RPBE//r2SCAN+rVV10 run on clean Mo(211) surface after uptake of 16.5 N atoms/nm², reaction NH3(g) → N(surface) + 3/2 H2(g), cell area 0.97 nm² (remark: r2SCAN+rVV10 missed its lab check; a rebuilt layer, which a real surface needn't reach; its electronic state is in doubt; r2SCAN+rVV10's magnetism here may be an artefact) finished: ΔE_r averaged over coverage from 0 to this value = 0.03 eV
rev-vdW-DF2//r2SCAN+rVV10 run on I adsorbed on clean TiN(100), coverage 5.6 nm⁻², reaction 1/2 I2(g) → I(surface), cell area 0.71 nm² (remark: not checked against measurements) finished: ΔE_r averaged over coverage from 0 to this value = -1.58 eV, mean ΔE_rxn from 2.8 nm⁻² up to this coverage = -1.48 eV